{"compound": "inverse perovskite La3InO", "method": "anisotropic Eliashberg theory in r2SCAN", "anisotropic Eliashberg Tc (r2SCAN) [K]": 0.0, "experimental value": "superconducting temperature = 10 K (perovskite)"}
{"compound": "rhombohedral Pd3CuGa4", "space_group": "R3", "method": "anisotropic Eliashberg theory in r2SCAN", "anisotropic Eliashberg Tc (r2SCAN) [K]": 0.0}
{"compound": "orthorhombic BaZn", "space_group": "Pnma", "method": "anisotropic Eliashberg theory in r2SCAN", "anisotropic Eliashberg Tc (r2SCAN) [K]": 2.4}
{"compound": "orthorhombic Er3Cu2Ga3", "space_group": "Cmcm", "method": "anisotropic Eliashberg theory in r2SCAN", "anisotropic Eliashberg Tc (r2SCAN) [K]": 0.3}
{"compound": "tetragonal LaRuSi", "space_group": "P4/nmm", "method": "anisotropic Eliashberg theory in r2SCAN", "anisotropic Eliashberg Tc (r2SCAN) [K]": 1.0}
{"compound": "Ba3Ag2Au3", "space_group": "Cmcm", "method": "anisotropic Eliashberg theory in r2SCAN", "anisotropic Eliashberg Tc (r2SCAN) [K]": 0.0}
{"compound": "trigonal HfZr2N3", "space_group": "P-3m1", "method": "anisotropic Eliashberg theory in r2SCAN", "anisotropic Eliashberg Tc (r2SCAN) [K]": 13.9}
{"compound": "Hf4ZrN5", "space_group": "I4/m", "method": "anisotropic Eliashberg theory in r2SCAN", "anisotropic Eliashberg Tc (r2SCAN) [K]": 11.8}